At the PET-OMat-S (machine-learned potential) level, a monoclinic Sc2Se3(010) slab (space group P21/m, no. 11) (7.6 Å thick) shows a surface energy σ of 0.54 J m⁻².
At the r2SCAN meta-GGA level, a tetragonal Hf3Zr2CN4(110) slab (space group I4/mmm, no. 139) (6.8 Å thick) (remark: doubtful: it includes the strain energy of another functional's geometry) shows a surface energy σ of 1.61 J m⁻².